Computed values

With optB88-vdW//rev-vdW-DF2, we obtain for SiH2F(ads) → SiH2(ads) + F(ads) on Si-terminated tetragonal WSi2(112) (remark: not checked against measurements) a reaction energy relative to isolated adsorbed species, without coadsorbate interactions of -0.44 eV. With DD-r2SCAN, we obtain for the C-H pair (C_{Si}–H_{i}) in c-silicon (overall spin moment 1 μB when the defect charge is 0, 0 μB when it is -1) (remark: such values missed their lab check) a reorganisation energy λ for q = 0, starting at the q = -1 equilibrium geometry of 0.10 eV, a S_HR in charge state 0, from the geometry of charge state -1 of 4.4, an effective phonon energy ħΩ in charge state 0, along the 0/-1 configuration coordinate of 23 meV, a reorganisation energy λ for q = -1, starting at the q = 0 equilibrium geometry of 0.07 eV, a S_HR in charge state -1, from the geometry of charge state 0 of 3.4 and an effective phonon energy ħΩ in charge state -1, along the 0/-1 configuration coordinate of 20 meV. With PBEsol ΔSCF on r2SCAN+rVV10 geometries, we obtain for a Cl atom (in C3H7Cl2Si; bonded to Si; one of 2 alike) of reacted Si(nPr)Cl3 (split into C3H7Cl2Si (on O) and Cl (on Hf)) on HfO2 (amorphous, 6.7 surface OH per nm²) (areal coverage of 0.84 per square nanometer) (remark: not checked against measurements; one small patch, and a learned potential made the glass; other products may be lower) a core-level Cl 2p3/2 binding-energy shift (relative to Cl bonded to Si in gaseous Si(nPr)Cl3) of -1.57 eV. Calculations on a Ga atom (neighbours O at 1.83, 1.86, 1.86 and 1.93 Å; nearest metal In at 2.99 Å) in amorphous InGaZnO4 with a low mass density of 4.75 g cm⁻³ (defect-free quenched configuration #3) with DFT-r2SCAN (remark: not checked against measurements; a learned potential made the glass) yield an initial-state chemical shift of the Ga 1s binding energy from its mean in the defect-free film of -0.01 eV. Calculations on the gas-phase reaction CuI2 → CuI + I with PBE0-D3(BJ) (remark: spin-orbit coupling is treated only roughly) yield a BDE at 298 K of 178.5 kJ mol⁻¹ and an entropy change of the reaction at 298 K and 1 bar of 120 J/(mol K). Calculations on the reaction AsH3(g) → AsH2* + H* (dissociative adsorption; AsH2 goes to the Ga atom and H to the P atom) at two bonded surface atoms (bare Ga and bare P) on clean In0.5Ga0.5P(110) surface (periodic surface cell, 1.36 nm²) with transition-state theory on HSE06-D3(BJ)//r2SCAN+rVV10 (remark: r2SCAN+rVV10 missed its lab check on barriers; one random arrangement of the alloy) yield a log10 of the number of barrier crossings per second per free site from the gas at 1 Torr, 400 °C of 0.6, a log10 of the number of barrier crossings per second per free site from the gas at 1 Torr, 550 °C of 1.0, a log10 of the number of barrier crossings per second per free site from the gas at 1 Torr, 700 °C of 1.3, a log10 k_ads→TS (k in s⁻¹) at 400 °C of 5.0, a log10 k_ads→TS (k in s⁻¹) at 550 °C of 6.3 and a log10 k_ads→TS (k in s⁻¹) at 700 °C of 7.3. With DFT-r2SCAN, we obtain for B at the Σ11 (113) symmetric tilt boundary about [1-10] in fcc Cu (interstitial solute, N/A = 4.72 nm⁻²) a closest B-Cu approach of 2.01 Å, a Bader charge on the boron solute of -0.34 e and a Δδ_n (normal expansion, relative to clean GB) of 0.13 Å. Calculations on L12 LaPd3 (Pm-3m, no. 221) (at the r2SCAN equilibrium geometry) with r2SCAN + Boltzmann transport with a constant mean free path (remark: this method missed its lab check) yield an ordinary Hall coefficient for ω_cτ ≪ 1 at 295 K (R_H < 0 for electrons) of 1.19 ×10⁻¹⁰ m³/C. With DFT-r2SCAN, we obtain for Ti interstitial migration in zircon-type hafnium silicate (path: the lowest for long-range travel along one line, charge +2) (remark: the supercell may bias an open shell's anisotropy; not checked against measurements) a lowest eigenvalue of the saddle-point elastic dipole tensor relative to the orientation-averaged ground state (positive for lattice expansion) of -5.5 eV, a middle principal value of the elastic dipole difference between the transition state and the orientational average of the ground state, positive for expansion of 0.8 eV and a ΔP_max, largest principal elastic dipole of the transition state after subtracting the orientation-averaged ground-state dipole (positive for dilatation of the crystal) of 5.9 eV. With PBE0-D3(BJ)/SMD//B3LYP-D4, we obtain for the aqueous cleavage of the Zn-O bond of Zn(OH)(H2O)2-OGa(OH)2(H2O) (a cluster model of an oxide of In, Ga, Zn or Sn, such as IGZO or ITO) by H2O2 (keeping its O-O bond) (3 additional explicit water molecules, 1 M etchant, pathway in which the metal first binds the incoming group) (remark: this method missed its lab check; includes the metal's uptake of water; the metal may hold too few waters; forms with a further bridge, which can be much lower, were left out) a complexation free energy at 25 °C (reactant complex minus separated reactants) of -7.6 kJ mol⁻¹, a Gibbs free energy of the first transition state (Zn-O bond formation and 2 H transfers) relative to the separated reactants at 25 °C of 7.1 kJ mol⁻¹, a free energy at 25 °C of the intermediate with the bond unbroken and a new non-aqua ligand on the metal centre, relative to the isolated reactants of -1.2 kJ mol⁻¹, a ΔG‡(TS2) with respect to the separated reactants for Zn–O bond scission at 25 °C of 9.5 kJ mol⁻¹ and a G_rel of the product complex (25 °C, reference: infinitely separated reactants) of 6.2 kJ mol⁻¹. With r2SCAN-D4//ωB97X-D3(BJ), we obtain for the gas-phase dissociative electron attachment e⁻ + CFBr2 → CFBr⁻ + Br (remark: not checked against measurements) a thermochemical threshold E_th(0 K) of 0.70 eV. Calculations on atomic H adsorbed on Al-terminated RuAl(100) precovered with 1.9 tmm per nm² (1.07 nm² cell, tmm: trimethylenemethane) with rev-vdW-DF2 yield a smallest bond length between H of the adsorbate and Al of the surface of 1.62 Å. Calculations on Fe adatom on a free-standing InSe monolayer containing a single top-layer Se vacancy (binding site reached from above, in-plane periodic sheet, 63 atoms per cell excluding the adatom) with HSE06+rVV10 on r2SCAN+rVV10 geometries yield a HOMO level, with the atom-side vacuum level as zero of -5.50 eV and a lowest unoccupied molecular orbital (LUMO) energy with respect to the vacuum on the atom's side of the sheet of -4.50 eV. Calculations on gaseous Rh(O2CH)3 (name: tris(formato)rhodium) with binary-encounter-Bethe (BEB) theory on Hartree-Fock orbitals with an ωB97M-V threshold (remark: not checked against measurements; its ionization threshold is unsure; Hartree-Fock's electronic state may differ from DFT's) yield a k_ion (Maxwellian electrons, k_BT = 2 eV) of 1.4e-16 m³/s, a k_ion (Maxwellian electrons, k_BT = 3 eV) of 1.4e-15 m³/s, a k_ion (Maxwellian electrons, k_BT = 5 eV) of 1.2e-14 m³/s and a k_ion (Maxwellian electrons, k_BT = 10 eV) of 8.3e-14 m³/s. Calculations on a 5-layer stack of MoS2 in AbA CaC AcA BaB AbA stacking (sites lettered from the bottom, anions in capitals) with HSE06-D3(BJ) on r2SCAN+rVV10 geometries (remark: not checked against measurements) yield a Δφ (electrostatic potential in vacuum, above minus below) of 102.7 mV and a 2D polarization P_z (+z upward, normal to the layers) of 0.909 pC/m. Calculations on Si dangling bond back-bonded to two Si and one O near the interface of the HfO2/SiO2/Si(001) stack (0.6 Å into the Si from interface 1, the upper (001) face of Si against SiO2, total charge 0, reaction: Si• + H2O → Si-OH + H) with r2SCAN+rVV10 + transition-state theory with a kT/h prefactor (remark: one path at one site in one model; the released atom ends up bonded, not free; an end point may not be fully relaxed; not checked against measurements) yield a log10 k_f (k_f in s⁻¹, ZPE-corrected) at 125 °C of -9.6, a log10 k_f (k_f in s⁻¹, ZPE-corrected) at 400 °C of -0.2, a zero-point-corrected log10 of the reverse reaction rate in s⁻¹ at 125 °C of 5.4 and a zero-point-corrected log10 of the reverse reaction rate in s⁻¹ at 400 °C of 8.7. With PBE0-D3(BJ) on r2SCAN+rVV10 geometries, we obtain for the reaction Se-Se + HF → Se-F + H-Se of one molecule with one Se-Se bond in glassy GeSe2 (at one 2.41 Å bond picked for a low transition state and for a low product, with the attacked Se bonded to 1 Ge and 1 Se, and the leaving Se to 1 Ge and 1 Se at an angle of 86° to the bond) (remark: the same calculation in r2SCAN+rVV10 missed its lab check on reaction energies; a learned potential made the glass) a ΔE_r with respect to the isolated gas molecule and the empty glass host (exothermic if < 0) of 0.93 eV. Calculations on one HF molecule in hydrogenated amorphous silicon carbonitride (SiCN:H) with 21% H (modelled as Si46N32C26H28) (at one cell's bottleneck, in a ring of 10 Si, 4 C and 6 N atoms, centred 2.23 Å from the nearest atom of the undisturbed glass, closest contact H to H 2.03 Å) with PBE0-D3(BJ) on r2SCAN+rVV10 geometries (remark: not checked against measurements; the glass is a bond-switching model; for the intact gas, which may also react with the glass) yield an activation energy for permeation, from the gas phase to the top of the easiest path through the glass of -0.26 eV and a diffusion barrier (highest point on the lowest-barrier path through the glass, relative to the lowest-energy site) of 0.58 eV. Calculations on the reaction 1/2 Cl2(g) → Cl(surface) on initially bare Mo(110), after adsorbing 14.3 Cl per nm² (0.84 nm² cell) with rev-vdW-DF2//r2SCAN+rVV10 (remark: r2SCAN+rVV10 missed its lab check; a rebuilt layer, which a real surface needn't reach) yield an average reaction energy from zero to this coverage of -2.07 eV and a mean energy of reaction for raising the coverage from 10.7 per nm² to this value of -0.78 eV. With B2GP-PLYP-D3(BJ)//ωB97X-D3(BJ), we obtain for dissociative electron capture by gaseous FeF2(CO)2 to give FeF(CO)2 + F⁻ (remark: not checked against measurements; a ground state's spin is unsure; spin-contaminated) a thermochemical threshold E_th(0 K) of 1.41 eV. With DFT-r2SCAN, we obtain for the C_Si–H complex near the interface between SiO2 and the polar faces of 4H-SiC (in the 4H-SiC, 3.2 Å away from interface 1 with SiO2, Si face (0001)) (remark: one site in one model; not checked against measurements) a binding energy (positive if bound) relative to interstitial H 7.0 Å into the 4H-SiC (Fermi level at the CBM of 4H-SiC) of 1.92 eV. Calculations on the reaction Si-O + HBr → Si-Br + H-O of one molecule with one Si-O bond in glassy SiO2 (for one representative 1.62 Å Si–O bond, attacked Si coordinated by 4 O, leaving O by 2 Si, Si–O–Si angle 128°) with transition-state theory on r2SCAN+rVV10 (remark: not checked against measurements; a learned potential made the glass; may be several orders of magnitude too high; rough, as the saddle's unstable mode wasn't resolved; no tunnelling or back reaction) yield a log10(k/s⁻¹) at 25 °C, with the molecule already next to the bond of -4.1 and a log10 of the rate in s⁻¹, normalized per bond, at the equilibrium gas loading for 1 bar and 25 °C of -23.3. Calculations on a Ga atom (bonded to 4 O at 1.83 to 1.90 Å) (the lower in coupling of 2 such) in amorphous In-Ga-Zn-O (In:Ga:Zn = 4:2:3) (defect-free quenched configuration #3) with LAK on r2SCAN geometries (remark: such values missed their lab check; a learned potential made the glass; the sign means little, as η is near 1) yield a ⁷¹Ga C_Q of 8.5 MHz. Calculations on an O atom (bonded to 2 In and 1 Zn; 3.57 Å from the defect) at an O vacancy holding one H (charge +1; as H on metal; the missing O was bonded to 2 In and 2 Zn; nearest metals Zn at 1.9 Å, In at 2.1 Å, In at 2.3 Å, Zn at 2.9 Å and Zn at 3.5 Å) in amorphous In-Zn oxide (In:Zn = 1:2) with HSE06 on r2SCAN geometries (remark: such values missed their lab check; a learned potential made the glass) yield a ¹⁷O quadrupolar coupling constant C_Q of 3.89 MHz.